Simulation summary

With PET-OMat-S (machine-learned potential), we obtain for pyrochlore Y₂Hf₂O₇ in Fd3̄m (under uniaxial strain of -0.5% in the [110] direction) a strain energy per atom of 0.251 meV/atom and an axial stress under uniaxial loading (tensile positive) of -1.238 GPa.

With revTPSS, we obtain for CuAu-ordered Ga₀.₅Al₀.₅N (under uniaxial strain of +3% in the [001] direction) a strain energy per atom of 5.079 meV/atom and an axial stress under uniaxial loading (tensile positive) of 5.274 GPa.

With SevenNet-l3i5 (machine-learned potential), we obtain for ordered Hg₀.₅Zn₀.₅S in Cm ((010) plane strained biaxially by +1.5%) a strain energy per atom of 2.833 meV/atom and a direction-averaged in-plane stress σip (positive for tension) of 1.295 GPa.

With LDA+U, we obtain for ZnO in P4/mmm (-3% (001) biaxial strain, out-of-plane dimension fixed) a strain energy per atom of 52.79 meV/atom and a direction-averaged in-plane stress σip (positive for tension) of -21.34 GPa.

With PET-OMat-S (machine-learned potential), we obtain for MnFe₂Pt₄Ni₅ in P4mm (+3% [001] uniaxial strain, lateral dimensions fixed) a strain energy per atom of 6.783 meV/atom and an axial stress under uniaxial loading (tensile positive) of 5.264 GPa.

Calculations on FeCoPdNi in Pmmm ((100) plane strained biaxially by +3%) with EAM (force field) yield a strain energy per atom of 6.721 meV/atom and a direction-averaged in-plane stress σip (positive for tension) of 2.406 GPa.

Calculations on In2Si2O7 in C2/m (-1% biaxial strain in the (001) plane) with PBE yield a strain energy per atom of 1.544 meV/atom and a direction-averaged in-plane stress σip (positive for tension) of -2.016 GPa.

With PBE, we obtain for Hg2SSe in P3m1 (-3% biaxial strain in the (0001) plane) a strain energy per atom of 13.14 meV/atom and a direction-averaged in-plane stress σip (positive for tension) of -2.414 GPa.